MgPd2 (Pnma), (001) surface, 8.1 Å film | HSE06 hybrid DFT | electronic DOS in a window of about ±0.2 eV centered on the Fermi energy: 0.264 states/eV per atom